* H at the Σ11 (113)[1-10] STGB in fcc Ir, interstitial solute, 2.72×10¹⁴ atoms/cm²: r2SCAN minimum H-Ir distance 1.76 Å, Bader charge qB of the H impurity -0.08 e, solute-induced expansion normal to the boundary (relative to the clean boundary) 0.05 Å
* dissociative electron ionisation of an isolated LaCl₂I molecule giving neutral LaCl₂, I⁺ and 2 outgoing electrons: r2SCAN-D4//ωB97X-D3(BJ) (remark: not checked against measurements; includes a large, rough spin-orbit shift) thermochemical threshold at 0 K 14.20 eV
* gas-phase CO⁺ formation via e⁻ + Mo(CO)₄(PH₃) → Mo(CO)₃(PH₃) + CO⁺ + 2e⁻: PBE0-D3(BJ)//ωB97X-D3(BJ) (remark: not checked against measurements) thermochemical threshold at 0 K 15.71 eV
* pair of neutral H and Fe atoms in vacuum, lowest-energy electronic solution found, vs. two non-interacting atoms: scalar-relativistic r2SCAN (remark: not checked against measurements) interaction energy at a separation of 1.2 Å -1.096 eV, interaction energy at a separation of 1.3 Å -1.834 eV
* amorphous oxide with a metal composition of In:Ga:Zn = 10:1:1, O atom (bonded to 2 In and 1 Zn; to 3 In and 1 Zn without the defect; 3.00 Å from the defect) at an O vacancy holding one H (charge +1; as H on metal; the missing O was bonded to 3 In; nearest metals In at 2.1 Å, In at 2.3 Å, In at 2.4 Å, In at 2.9 Å and Zn at 3.2 Å): HSE06 on r2SCAN geometries (remark: such values missed their lab check; a learned potential made the glass) electric quadrupole coupling constant C_Q of the O-17 nucleus 4.54 MHz
* reconstruction of the F-bearing fluorinated (-111) facet of m-HfO₂, with 0.8 O removed per nm² and 2 F put in place of each, cell area 1.31 nm²: r2SCAN+rVV10 (remark: a rebuilt layer, which a real surface needn't reach) ⟨q_Bader⟩ before modification, surface Hf sites taking up 1 added F 2.76 e, average Bader charge on surface Hf atoms with 1 added F, after surface modification 2.79 e, mean bond length before surface modification of the Hf–F and Hf–O backbonds that stay unbroken (surface Hf that binds 1 of the added F atoms) 2.152 Å, mean interatomic distance along the retained back-bonds between surface Hf bound to 1 newly introduced F and its F and O neighbours, following modification 2.147 Å
* H₂O on clean Ta(110), coverage 0.81 per nm², reacted: split into OH (on Ta) and H (on Ta), 1 O-H bond opened: rev-vdW-DF2 (remark: the same calculation in r2SCAN+rVV10 missed its lab check; other products may be lower) reactive adsorption energy from the gas (negative if exothermic) -3.00 eV
* transition state of the gas-phase reaction Mo(N(CH3)2)4 + cyclo[CH2SiH2CH2SiH2] → Mo(CH2SiH2CH2SiH2N(CH3)2)(N(CH3)2)3, singlet path; second reactant: a molecular model of a carbosilane ring of two Si; surface modeled: a low-k organosilicate: ωB97X-D3(BJ) (remark: another of the model's groups binds in the highest saddle, which may lie too low) r_Si–N (forming bond) 1.91 Å, Si–N Mayer bond order (forming bond) 0.69